{"formula": "HNMe2 adsorbed on fluorinated β-Ga2O3(010), with 2.9 terminal F and 8.7 bridging F per nm²", "case": "coverage 0.73 per nm², intact", "xc": "r2SCAN+rVV10", "remark": "the surface is metastable, as it has a lower form", "net atoms-in-molecules (Bader) charge on the adsorbate [e]": 0.25, "adsorbate-induced shift of the vacuum level [eV]": -0.91}
{"formula": "bare (0001) face of beta-Si3N4", "case": "Ru atom (bonded to H and 9 C, and to Si of the surface) of intact adsorbed RuCp2, surface coverage 0.67 nm⁻²", "xc": "PBEsol ΔSCF on r2SCAN+rVV10 geometries", "remark": "its lab check passed, but had no case like this; the surface is metastable, as it has a lower form; partly dissociated, with a bond stretched by over 18%; its calibration, in a metal, may not carry over; less sure, as electrons probably drifted into a level that the hole pulls down; less sure for a transition metal in a compound", "BE(Ru 3d5/2) relative to E_vac of the surface prior to adsorption (single-line experimental calibration) [eV]": 287.27}
{"formula": "gas-phase dissociation Al(SiMe3)Cl⁻ → Al(SiMe3) + Cl⁻", "xc": "ωB97M-V//ωB97X-D3(BJ)", "remark": "not checked against measurements", "fragmentation energy at 0 K [eV]": 1.99}
{"formula": "α-cristobalite SiO2(101) with 4.9 single silanols per nm²", "case": "reaction O-HfCl3* + Me2NNH2 → O-HfCl2(NHNMe2)* + HCl (co-reactant's ligand exchange; following O-H* + HfCl4 → O-HfCl3* + HCl; the grafted Hf is bonded to one O and one OH of the surface), 1.63 nm² cell", "xc": "transition-state theory on ωB97M-V//r2SCAN+rVV10", "remark": "r2SCAN+rVV10 missed its lab check on barriers; a barrierless path may exist; a lower path may exist; the products lie above the transition state; the saddle may be that of another motion", "log10 of the reaction rate per free site in s⁻¹ from the gas at 1 Torr and 200 °C": 3.5, "log10 of the reaction rate per free site in s⁻¹ from the gas at 1 Torr and 300 °C": 3.1, "log10 of the reaction rate per free site in s⁻¹ from the gas at 1 Torr and 400 °C": 2.9, "log10 of the rate coefficient in s⁻¹ for crossing the barrier out of the adsorbed state at 100 °C": 1.3, "log10 of the rate coefficient in s⁻¹ for crossing the barrier out of the adsorbed state at 200 °C": 4.0, "log10 of the rate coefficient in s⁻¹ for crossing the barrier out of the adsorbed state at 300 °C": 5.8}
{"formula": "clean C54 TiSi2(001) surface", "case": "surface Si atom (bonded to 2 Si and 4 Ti, and to Si of the adsorbate; 0.1 Å above the adsorbate-free surface's top heavy atom) beside reacted SiHCl3 (split into Cl2HSi (on Si and Ti) and Cl (on Ti)), surface coverage 0.64 nm⁻²", "xc": "RPBE ΔSCF on r2SCAN+rVV10 geometries", "remark": "its lab check passed, but had no case like this; the thin slab distorts; the surface is metastable, as it has a lower form; other products may be lower", "EB(Si 2p3/2) (EF = 0, calibrated to one experimental line) [eV]": 99.47, "Si 2p3/2 relative binding energy (substrate line set to zero) [eV]": 0.39}
{"formula": "diamond cubic Si", "sg": "Fd-3m", "case": "N on Si's site next to Pt on Si's site, charge 0, spin 1/2, about C1 symmetry", "xc": "DD-PBE0 on HSE06 geometries", "remark": "this charge is never the stable one", "total spin population on the N atoms [electrons]": 0.02, "total spin population on the Pt atoms [electrons]": 0.23, "total spin population on the Si atoms [electrons]": 0.75}
{"formula": "gas-phase dissociative ionization e⁻ + IrH(chd) → Ir(chd) + H⁺ + 2 e⁻", "case": "chd: 1,3-cyclohexadiene", "xc": "B2GP-PLYP-D3(BJ)//ωB97X-D3(BJ)", "remark": "not checked against measurements", "0 K thermochemical threshold energy [eV]": 17.31}
{"formula": "the gas-phase dissociative ionization e⁻ + IrCp(chd) → IrCp⁺ + chd + 2 e⁻", "case": "chd: 1,3-cyclohexadiene", "xc": "B2GP-PLYP-D3(BJ)//ωB97X-D3(BJ)", "remark": "not checked against measurements", "0 K thermochemical threshold energy [eV]": 11.55}
{"formula": "adsorbate-free Ag(111) surface", "case": "ordered monolayer of the carboxylic acid C9H18O2 (R-COOH → RCOO* + ½ H2, R = octyl), packing density 3.97 molecules/nm², 2 per supercell", "xc": "BEEF-vdW on rev-vdW-DF2 geometries", "remark": "not checked against measurements", "reaction energy per molecule relative to the uncoated surface and gas-phase molecules (negative = favorable) [eV]": -0.56, "substrate work function before coating [eV]": 4.67}
{"formula": "two-atom system of uncharged V and Sr in free space", "case": "pair energy minus the sum of the isolated-atom energies, lowest state found", "xc": "scalar-relativistic LDA", "remark": "not checked against measurements", "interatomic potential energy U(r) at r = 0.6 Å [eV]": 847.8, "interatomic potential energy U(r) at r = 0.7 Å [eV]": 509.4, "interatomic potential energy U(r) at r = 0.8 Å [eV]": 309.9, "interatomic potential energy U(r) at r = 0.9 Å [eV]": 189.6, "interatomic potential energy U(r) at r = 1 Å [eV]": 120.3, "interatomic potential energy U(r) at r = 1.1 Å [eV]": 76.74}
{"formula": "hydroxylated α-Al2O3(0001) (15.3 bridging OH/nm²)", "case": "band of the O-H stretch of hydrogen-bonded OH bonded to two Al (the 4th highest in wavenumber of 4 such; one mode per cell) at the reacting site before the step O-H* + O-MoF5* → (O)2MoF4* + HF (earlier: MoF6 binds at O-H and loses F as HF), simulation cell of 1.4 nm²", "xc": "r2SCAN+rVV10", "remark": "such values missed their lab check in r2SCAN+rVV10", "harmonic normal-mode frequency [1/cm]": 3595, "harmonic frequency with H replaced by D [1/cm]": 2617}
{"formula": "AlMe3 adsorbed on bare wurtzite ZnO(10-10)", "case": "coverage 0.75 per nm², intact", "xc": "r2SCAN+rVV10", "remark": "at best metastable, as a reacted form is lower in r2SCAN+rVV10", "surface deformation energy [eV]": 0.68, "energy cost of distorting the adsorbate from its free geometry to its adsorbed geometry [eV]": 1.40, "interaction energy between the deformed adsorbate and the deformed surface [eV]": -4.57, "nonlocal vdW term of the adsorption energy [eV]": -0.38}
{"formula": "Si2N2O", "sg": "Cmc21", "case": "Zn on Si's site, charge 0, spin 1, about C1 symmetry, nucleus: Si with 1 O at 1.61 Å and 3 N at 1.71 to 1.74 Å, 1.74 Å from the atom with the most spin", "xc": "HSE06", "remark": "the isotropic part lacks core polarization", "smallest-magnitude principal value of the ²⁹Si hyperfine tensor [MHz]": 14.4, "²⁹Si principal hyperfine coupling constant (intermediate in magnitude) [MHz]": 14.6, "largest-magnitude principal value of the ²⁹Si hyperfine tensor [MHz]": 15.1}
{"formula": "F in place of one Ir atom 4.6 Å below the stepped Ir(211) surface", "xc": "rev-vdW-DF2", "F height above the topmost atoms of the clean surface [Å]": -4.05, "distance of F from the ideal lattice position [Å]": 0.54, "nearest-neighbor F–Ir distance [Å]": 2.28, "atoms-in-molecules (AIM) charge of fluorine [e]": -0.63, "maximum relaxation distance of any host atom [Å]": 0.07}
{"formula": "elementary step Mo(NH2)I2* → MoI2* + NH2* on the Mo/N termination of β-Mo2N(001)", "xc": "RPBE//rev-vdW-DF2", "remark": "the program warned about an electronic state; the barrier may be far too high, as the path may not begin at the reactant's lowest pose", "energy barrier for the surface reaction from the adsorbed initial state [eV]": 0.73}
{"formula": "the gas-phase dissociation TiEtCl3⁻ → TiEtCl2⁻ (rearranged) + Cl", "xc": "ωB97M-V//ωB97X-D3(BJ)", "remark": "not checked against measurements; unsure, as CCSD(T) disagrees", "fragmentation energy at 0 K [eV]": 4.94}
{"formula": "electron-attachment-induced cleavage of vapor-phase HfCl2Br2 into neutral HfClBr2 and the atomic chlorine anion", "xc": "r2SCAN-D4//ωB97X-D3(BJ)", "remark": "not checked against measurements", "0 K thermochemical threshold energy [eV]": 1.67}
{"formula": "(100) crystal plane of beta-phase ZrF4, as a surface", "case": "reaction Zr* + F* + CF3COOH(g) → Zr(CF3COO)* + HF(g) at a top Zr atom (originally bonded to 6 F), cell area 1.54 nm²", "xc": "ωB97M-V//r2SCAN+rVV10", "remark": "not checked against measurements", "reaction energy ΔE for taking up the ligand [eV]": -0.43}
{"formula": "Ge(100)-(2×1):F with one F per dimer atom", "case": "etch step (*Ge)GeF3 + HF(g) → *GeH + GeF4(g) (HF breaking the last Ge-Ge back bond; once the site has reacted with 2 F2), in-plane cell area of 1.28 nm²", "xc": "transition-state theory on r2SCAN+rVV10", "remark": "this method missed its lab check on barriers; a higher saddle may lie on the way", "log10 of the reaction rate per free site in s⁻¹ from the gas phase at 1 Torr and 250 °C": -9.0, "log10 of the reaction rate per free site in s⁻¹ from the gas phase at 1 Torr and 600 °C": -4.2, "common logarithm of the rate coefficient in s⁻¹ for crossing the barrier from the adsorbed state at 25 °C": -18.1, "common logarithm of the rate coefficient in s⁻¹ for crossing the barrier from the adsorbed state at 250 °C": -4.9, "common logarithm of the rate coefficient in s⁻¹ for crossing the barrier from the adsorbed state at 600 °C": 2.2}
{"formula": "Al3Ni", "sg": "Pnma, orthorhombic", "case": "randomly located nickel vacancy defects (V_Ni), concentration 25% on the nickel sublattice, 6.2 per 100 sites overall, frozen ions, orientationally averaged", "xc": "LDA + Kubo-Greenwood on PBEsol geometries", "remark": "not checked against measurements", "electrical resistivity in the T → 0 limit [μΩ cm]": 31.2, "specific residual resistivity of the defects ρ0/c [μΩ cm per % of sites]": 5.0}
{"formula": "WOBr3(ads) on W(110)", "xc": "RPBE//rev-vdW-DF2", "remark": "the same calculation in rev-vdW-DF2 missed its lab check; a bond is so stretched that an adsorbate may be little more than its pieces; some starts fell apart, so it may be short-lived", "adsorption energy E_ads (negative = bound) [eV]": -3.40, "formation energy w.r.t. W(s) + HBr(g) + H2O(g) + H2(g) [eV]": -4.03}
{"formula": "Pca21-Hf0.5Zr0.5O2 (bulk)", "case": "ordered alloy, at -2% biaxial strain in its (111) plane", "xc": "r2SCAN+rVV10", "remark": "not checked against measurements", "edge a of its 12-atom cell [Å]": 5.197, "edge b of its 12-atom cell [Å]": 5.000, "edge c of its 12-atom cell [Å]": 5.024}
{"formula": "gaseous IrCl(OH)⁻", "case": "triplet, anion of: chloro(hydroxo)iridium", "xc": "ωB97X-D3(BJ)", "zero point energy (ZPE) [eV]": 0.353}
{"formula": "molybdenum", "sg": "Im-3m, cubic", "case": "under [100] uniaxial tensile stress", "xc": "r²SCAN", "spacing of the Mo-Mo neighbours stretched most by the load at 12.5% strain in tension [Å]": 3.545, "spacing of the Mo-Mo neighbours stretched most by the load at 15% strain in tension [Å]": 3.624}
{"formula": "thermal ALD of Ru on Ru(0001) from Ru(cymene)(chd), then O3", "case": "doses: 10 Pa for 2 s then 100 Pa for 10 s, with 5 s purges, chd: 1,3-cyclohexadiene, cymene: p-cymene", "xc": "a mean-field microkinetic model on RPBE//rev-vdW-DF2 (worse than guessing on published processes)", "remark": "this model missed its lab check; the model has no sink for the precursor's carbon, so any that stays limits growth; no growth of Ru, with solid RuO2 favoured; that may be false, as this functional puts deposition too far uphill", "net growth per cycle (GPC) of Ru at 100 °C [atoms/nm²]": 0.00, "net growth per cycle (GPC) of Ru at 200 °C [atoms/nm²]": 0.00, "net growth per cycle (GPC) of Ru at 300 °C [atoms/nm²]": 0.00}
{"formula": "amorphous ZrO2 between TiN(001) electrodes with 5.2 more O per nm²", "case": "N atom (bonded to 6 Ti at 2.10 to 2.12 Å; 4.3 Å into the electrode from the electrode's outer plane) in a stack", "xc": "PBEsol ΔSCF on r2SCAN geometries", "remark": "atoms' shifts narrowly missed their lab check; one small model of the interface", "EB(N 1s) relative to EF, calibrated to one measured peak [eV]": 397.49, "XPS binding-energy shift of N 1s referenced to the average line in the electrode's interior [eV]": 0.00, "ΔEB(N 1s, initial state) relative to the electrode interior mean [eV]": 0.00, "N 1s ΔBE (screening contribution, vs. electrode-interior average) [eV]": 0.00}
{"formula": "zincblende gallium(III) phosphide", "case": "interstitial As (As_i)", "xc": "DD-RSH-CAM", "remark": "a lower state may be missing; a charge may not be stable; the guest may have taken a host atom's site; this method missed its lab check", "(+3/+2) thermodynamic transition level above the valence band edge [eV]": 0.19, "(+3/+2) thermodynamic transition level below the conduction band edge [eV]": 2.13, "(+2/+1) thermodynamic transition level above the valence band edge [eV]": 0.19, "(+2/+1) thermodynamic transition level below the conduction band edge [eV]": 2.12}
{"formula": "H at the position of one O atom in amorphous Al2O3 between Mo(110) electrodes", "case": "amorphous Al2O3 region, 8.8 Å away from the last atomic plane of the electrode at interface 1, bonded to 3×Al, 8.9×10¹³ cm⁻²", "xc": "LAK", "remark": "one site in one model; the defect moves or rebonds away from this site; unstable Bader basins", "Bader charge transfer from defect to electrode, in electrons gained by the electrode": 0.30, "charge state of the H atom by Bader charge partitioning [e]": -0.81}
{"formula": "zincblende Ge0.5Si0.5", "case": "S-on-Ge substitution (S_Ge), ordered structure, charge state +1, 1 unpaired electron", "xc": "r²SCAN", "remark": "rough, as its electronic state depends on the k-points; its structure depends on the supercell's size", "separation between the sulfur atom and each of its 2 nearest silicon atoms [Å]": 2.34, "harmonic sulfur–silicon stretch constant for the 2 closest silicon atoms [eV/Å²]": 2.9, "3rd shortest S–Si interatomic distance [Å]": 2.34, "k_stretch(S–Si) for the 3rd nearest Si [eV/Å²]": 3.1, "interatomic distance r(S–Si) to the 4th closest Si atom [Å]": 2.93, "k_stretch(S–Si) for the 4th nearest Si [eV/Å²]": 0.5}
{"formula": "(-111) facet of monoclinic HfO2 hydroxylated to 2.3 terminal and 2.3 bridging OH sites per nm²", "case": "band of the antisymmetric C-H stretch of CH3 bonded to Si (6 modes per cell) at the reacting site after the step O-H* + SiMe3(NMe2) → O-SiMe3* + HNMe2, simulation cell of 1.3 nm²", "xc": "r2SCAN+rVV10", "remark": "the product may have lower forms", "average bond length for the stretching mode [Å]": 1.096, "Cartesian interatomic force constant along the bond [eV/Å²]": 29.8}
{"formula": "gas-phase dissociation ZnH(tBu)⁺ → ZnH⁺ + tBu", "xc": "ωB97M-V//ωB97X-D3(BJ)", "remark": "not checked against measurements", "fragmentation energy at 0 K [eV]": 2.36}
{"formula": "PdAl2", "sg": "Fm-3m, cubic", "xc": "RPBE//rev-vdW-DF2", "remark": "counts from a falsely ferromagnetic state of an element", "E_form [eV per atom]": -0.60}